Computed values

At the r²SCAN+U level, Cl1 Cr1 O3 Sr2 (P4/nmm) shows an energy above hull of 0.0 meV/atom and a density of 4.72 g/cm³. According to r²SCAN, In1 Ir1 Rh1 Sc1 (F-43m) has a wavelength (dip in reflectance) of 460 nm and a reflectance (dip in reflectance) of 37 %. At the r²SCAN level, Ir1 La2 Rh1 (Amm2) shows an interband ε2 (0.5 eV) of 45, an interband ε2 (0.75 eV) of 42, an interband ε2 (1 eV) of 39, an interband ε2 (1.25 eV) of 39, an interband ε2 (1.5 eV) of 38 and an interband ε2 (2 eV) of 28. At the r²SCAN+rVV10 level, Sr2GaSnTe5 (Cmc21) shows a volume of 33 Å³/atom. At the r²SCAN level, Cu10 Sr1 Y1 (Pmmm) shows a volume of 15 Å³/atom. According to r²SCAN, Hf2Pt3 (I4/mmm) has a bulk modulus of 201 GPa. According to r²SCAN, Bi1 Ir1 Mg4 (C2/c) has a mean Bader basin volume (Mg) of 9.1 Å³, a mean Bader basin volume (Ir) of 46.8 Å³ and a mean Bader basin volume (Bi) of 63.9 Å³. At the r²SCAN+rVV10 level, BaCaSnBr6 (P42nm) shows a mean Bader charge (Ba) of 1.58 e, a mean Bader charge (Ca) of 1.57 e, a mean Bader charge (Sn) of 1.24 e and a mean Bader charge (Br) of -0.73 e. According to r²SCAN, Ir1 O16 Rh3 Sr8 (I-4) has a magnetic moment of 0.1 μB/atom. According to r²SCAN, Sr2AcTaN4 (Pmn21) has a field gradient Vzz (Sr) of -5.24 ×10²¹ V/m², a field gradient's asymmetry (Sr) of 0.50, a quadrupole coupling size (Sr) of 38.6 MHz, a highest NQR line (Sr) of 6.31 MHz, a field gradient Vzz (Ac) of -13.9 ×10²¹ V/m² and a field gradient's asymmetry (Ac) of 0.28. At the r²SCAN level, BaGe2 (Pnma) shows an elastic constant (C11) of 42.0 GPa, an elastic constant (C12) of 21.6 GPa, an elastic constant (C13) of 22.0 GPa, an elastic constant (C22) of 63.3 GPa, an elastic constant (C23) of 19.8 GPa and an elastic constant (C33) of 58.8 GPa. At the r²SCAN level, Mg3 Pt2 Sr1 (C2/m) shows a states at the Fermi level of 0.32 per eV per atom. According to r²SCAN, orthorhombic LaGaO3 (Pnma) has an elastic constant (C44) of 104 GPa, an elastic constant (C55) of 74.4 GPa and an elastic constant (C66) of 96.7 GPa. According to r²SCAN, HfNi4As2 (P42/mnm) has an electrons per atom (filled shells, As 4p) of 3.8 and a band centre from the Fermi level (filled shells, As 4p) of -5.39 eV. At the HSE06 level, CoAlF6 (P-1) shows a sizes of the largest moments within atomic spheres (Co) of 3.25 μB. According to r²SCAN, Ge1 Ir4 Ti1 Zn2 (P4/mmm) has an absorption of a small sphere in water (400 to 700 nm) of 8.1 μm²/μm³ and an absorption of a small sphere in water (700 to 1350 nm) of 5.2 μm²/μm³. At the r²SCAN level, C1 Sb1 Ti3 (Cmcm) shows a field gradient Vzz (C) of 0.12 ×10²¹ V/m², a field gradient's asymmetry (C) of 0.94, a field gradient Vzz (Sb) of 10.3 ×10²¹ V/m², a field gradient's asymmetry (Sb) of 0.80, a quadrupole coupling size (Sb) of 135 MHz and a highest NQR line (Sb) of 37.0 MHz. According to r²SCAN, Co3 Ga1 Zr2 (P63/mmc) has a permittivity at 633 nm (ε1) of 3.6 and a permittivity at 633 nm (ε2) of 27. According to r²SCAN, Cu1 Zn3 Zr2 (Pmm2) has a resistivity times mean free path along worst axis of 23.3 ×10⁻¹⁶ Ω m² and a spin polarisation of current of -5 %. At the r²SCAN level, Bi4 Ni1 S7 (C2/m) shows an electron effective mass of 1.80 m_e. At the r²SCAN level, SrCu2S2 (Fddd) shows a quadrupole coupling size (Cu) of 14.3 MHz, a highest NQR line (Cu) of 7.91 MHz, a field gradient Vzz (S) of -3.96 ×10²¹ V/m², a field gradient's asymmetry (S) of 0.13, a quadrupole coupling size (S) of 6.64 MHz and a highest NQR line (S) of 3.33 MHz. At the r²SCAN+U level, LiV2O3(PO4) (P21) shows a field gradient Vzz (Li) of 0.15 ×10²¹ V/m², a field gradient's asymmetry (Li) of 0.93, a quadrupole coupling size (Li) of 0.146 MHz, a highest NQR line (Li) of 0.082 MHz, a field gradient Vzz (P) of -1.82 ×10²¹ V/m² and a field gradient's asymmetry (P) of 0.33. According to r²SCAN, HfZrTa4 (F-43m) has a shear modulus of 20.8 GPa, a Young's modulus of 59.6 GPa, a Poisson ratio of 0.43, a density of 13.7 g/cm³, a hydrostatic bulk modulus of 150 GPa and a universal anisotropy index of 0.08. According to r²SCAN+U, Cd1 F9 K3 Mn2 (P-3m1) has an electron density of states mass of 0.55 m_e, an effective density of conduction states at 300 K of 1e+19 per cm³, a distance to the next conduction band of its spin of 2.42 eV, a hole mass of 23 m_e, a hole density of states mass of 31 m_e and an effective density of valence states at 300 K of 4.2e+21 per cm³.